First-principles data

formula  functional  result
Ni(111) with adsorbed CCHCHCHCHO  rev-vdW-DF2  smallest bond length between C of the adsorbate and Ni of the surface 1.84 Å; smallest bond length between O of the adsorbate and Ni of the surface 2.00 Å; d_max(C-C) within the adsorbate 1.47 Å; carbon–oxygen bond length in the adsorbate 1.34 Å
CH2NH adsorbed on Ni-terminated δ-Ni2Si(100) (axes b < a < c)  rev-vdW-DF2  smallest bond length between C of the adsorbate and Ni of the surface 1.99 Å; smallest bond length between N of the adsorbate and Si of the surface 1.88 Å; smallest bond length between N of the adsorbate and Ni of the surface 1.99 Å; carbon–hydrogen bond length in the adsorbate 1.09 Å; carbon–nitrogen bond length in the adsorbate 1.39 Å; nitrogen–hydrogen bond length in the adsorbate 1.03 Å
CH on Al/Ni-terminated NiAl(110)  rev-vdW-DF2  smallest bond length between C of the adsorbate and Ni of the surface 1.94 Å; smallest bond length between C of the adsorbate and Al of the surface 2.10 Å; carbon–hydrogen bond length in the adsorbate 1.11 Å